Crystal & Case & Functional & Remark & Result \\
\hline
rock-salt TiC(001) / bcc Mo(110) junction & listed from the bottom up, matched at 5:7 surface cells, strained by up to 1.5%, each crystal's close-packed rows turned from the last one's by 9° & r2SCAN & an idealized interface & net Bader charge per area of the lower TiC -2.1 e/nm²; net Bader charge per area of the upper Mo 2.1 e/nm² \\
rock-salt TiC(001) / hcp Ru(0001) junction & listed from the bottom up, matched at 10:15 surface cells, strained by up to 1.3%, each crystal's close-packed rows turned from the last one's by 4° & r2SCAN & an idealized interface & net Bader charge per area of the lower TiC -0.3 e/nm²; net Bader charge per area of the upper Ru 0.3 e/nm² \\
B1 TiC (001)–FCC Rh (111) contact & listed from the bottom up, matched at 10:15 surface cells, strained by up to 1%, each crystal's close-packed rows turned from the last one's by 4° & r2SCAN & an idealized interface & net Bader charge per area of the lower TiC 1.3 e/nm²; net Bader charge per area of the upper Rh -1.3 e/nm² \\